Al₃Ta (I4/mmm, no. 139) (D0₂₂ type, tensile loading along [100] superimposed on 8 GPa hydrostatic pressure held fixed, remaining stresses relaxed, stress and strain referred to the pressurized reference state) was studied in r2SCAN (remark: past the first instability in r2SCAN), where its ΔH at tensile strain ε = 17.5% equals 228.3 meV atom⁻¹.
InP (F-43m, no. 216) (uniaxial tension along [100] superimposed on a constant hydrostatic pressure of 4 GPa, other stress components relaxed, stress and strain relative to the hydrostatic state) was studied in r2SCAN (remark: past the first instability in r2SCAN), where its ΔH at tensile strain ε = 25% equals 335.8 meV atom⁻¹.